Computed values

compound  symmetry  case  theory  result
Cu2IrHg  P4/mmm  -  DFT (PBEsol)  DOS within ~0.2 eV of EF 0.560 states/eV per atom; ⟨vF⟩ 4.474 10⁵ m/s; isotropic shear modulus μ (Hill approximation) 63.79 GPa; Hill-averaged Young's modulus 172.1 GPa; second-order elastic constant C11 255.8 GPa; second-order elastic constant C12 167.5 GPa
La3Zn2Ga  P4/mmm  (100) in-plane biaxial strain of +0.75%  BLYP  DOS within ~0.2 eV of EF 1.167 states/eV per atom; ΔE vs. the undeformed cell 0.759 meV/atom; mean in-plane stress σ∥ (positive = tensile) 0.525 GPa